{"formula": "TiWCo4", "sg": "F-43m", "xc": "MS2", "density of states within about 0.2 eV of the Fermi energy [states/eV per atom]": 0.894, "DOS spin polarization near E_F [%]": 31.08, "maximum local spin moment [Bohr magnetons]": 1.295}
{"formula": "CoNi3Ge4", "sg": "Pm", "case": "-2% [001] uniaxial strain", "xc": "PBEsol", "density of states within about 0.2 eV of the Fermi energy [states/eV per atom]": 0.336, "elastic strain energy [meV per atom]": 2.112, "uniaxial normal stress (compression negative) [GPa]": -2.537}
{"formula": "TiTa2Si6", "sg": "C222", "xc": "SCAN", "density of states within about 0.2 eV of the Fermi energy [states/eV per atom]": 0.222}
{"formula": "face-centered cubic iridium", "xc": "LDA", "density of states within about 0.2 eV of the Fermi energy [states/eV per atom]": 0.945, "average Fermi velocity [10⁵ m/s]": 7.738}
{"formula": "MgCrO2", "sg": "P4/mmm", "xc": "AM05", "remark": "not the ground state", "density of states within about 0.2 eV of the Fermi energy [states/eV per atom]": 0.611, "average Fermi velocity [10⁵ m/s]": 2.791, "DOS spin polarization near E_F [%]": 55.71, "maximum local spin moment [Bohr magnetons]": 1.512}
{"formula": "WTiO4", "sg": "Cmmm", "xc": "PW91", "density of states within about 0.2 eV of the Fermi energy [states/eV per atom]": 0.596}
{"formula": "TiNbO4", "sg": "Cmmm", "xc": "LDA", "density of states within about 0.2 eV of the Fermi energy [states/eV per atom]": 0.593}
{"formula": "BaTi2HfO6", "sg": "R32", "xc": "PW91", "density of states within about 0.2 eV of the Fermi energy [states/eV per atom]": 0.348, "DOS spin polarization near E_F [%]": 65.26, "maximum local spin moment [Bohr magnetons]": 0.734}
{"formula": "NbMo", "sg": "Cmmm", "xc": "PBEsol", "density of states within about 0.2 eV of the Fermi energy [states/eV per atom]": 0.598, "average Fermi velocity [10⁵ m/s]": 7.846, "G_Hill [GPa]": 84.63, "VRH Young's modulus [GPa]": 226.3, "Poisson's ratio ν_H in the Hill approximation": 0.337, "longitudinal sound velocity v_l (polycrystalline) [km/s]": 5.979}
{"formula": "BaVO2S", "sg": "Pmm2", "case": "+0.75% [010] uniaxial strain", "xc": "PBE", "density of states within about 0.2 eV of the Fermi energy [states/eV per atom]": 0.404, "DOS spin polarization near E_F [%]": 86.08, "maximum local spin moment [Bohr magnetons]": 0.904, "uniaxial normal stress (compression negative) [GPa]": 0.500}
{"formula": "C11b Cr2Al", "sg": "I4/mmm", "xc": "PBEsol", "density of states within about 0.2 eV of the Fermi energy [states/eV per atom]": 0.856, "average Fermi velocity [10⁵ m/s]": 2.732}
{"formula": "AgMnSi", "sg": "F-43m", "xc": "PBE", "density of states within about 0.2 eV of the Fermi energy [states/eV per atom]": 0.243, "average Fermi velocity [10⁵ m/s]": 8.691, "DOS spin polarization near E_F [%]": 65.42, "elastic stiffness coefficient c11 [GPa]": 85.91, "elastic stiffness coefficient c12 [GPa]": 90.65, "elastic stiffness coefficient c44 [GPa]": 23.65}
{"formula": "SnSSe", "sg": "P-3m1", "case": "on the lattice of WSSe", "xc": "LDA", "density of states within about 0.2 eV of the Fermi energy [states/eV per atom]": 0.514}
{"formula": "ordered Zr0.5Hf0.5N", "sg": "P4/mmm", "case": "fixed ZrTiN2 cell", "xc": "WC", "density of states within about 0.2 eV of the Fermi energy [states/eV per atom]": 0.290, "average Fermi velocity [10⁵ m/s]": 10.57}
{"formula": "C15 CaAl2", "sg": "Fd-3m", "xc": "LDA", "density of states within about 0.2 eV of the Fermi energy [states/eV per atom]": 0.464}
{"formula": "TiZrCN", "sg": "P4/mmm", "case": "+3% [100] uniaxial strain", "xc": "revTPSS", "density of states within about 0.2 eV of the Fermi energy [states/eV per atom]": 0.329, "average Fermi velocity [10⁵ m/s]": 6.198, "elastic strain energy [meV per atom]": 11.56, "uniaxial normal stress (compression negative) [GPa]": 11.35}